gaseous InCl2(NHtBu) (name: (tert-butylamido)dichloroindium) was studied in r2SCAN-D4//ωB97X-D3(BJ) (remark: not checked against measurements), where its vertical IP equals 8.75 eV, its EA_vert equals 0.49 eV, its electron affinity (adiabatic) equals 1.86 eV and its vertical detachment energy of the anion equals 2.98 eV.